Compound	Space group	Case	Functional	Remark	Result
PbAl2Si2O8	P-3	-	r²SCAN	-	volume 13.8 Å3/atom
Ta2NbIr	P4/mmm	-	LDA+SOC	doubtful: it includes the strain energy of another functional's geometry	ΔHf -0.36 eV/atom
Be3ZnS3Se	P3m1	-	HSE	-	lowest Γ-point phonon frequency excluding acoustic modes (imaginary reported as negative) 78.35 cm^-1
fluorine	R-3m	-	HSE06+D3	-	lowest Γ-point phonon frequency excluding acoustic modes (imaginary reported as negative) 37.88 cm^-1
K6Au4BrCl	I4/mmm	-	HSE	-	lowest Γ-point phonon frequency excluding acoustic modes (imaginary reported as negative) 18.90 cm^-1
Cs3Br2Cl	Cmcm	-	r2SCAN+D4	-	electron band mass 0.40 m₀
RbYIn2F6	R3	-	GGA-PBEsol	doubtful	mh* (harmonic average over directions) 2.866 m₀
Ga2AlAs3	I-4m2	+1% (001) biaxial strain	r²SCAN	-	volume 23.0 Å3/atom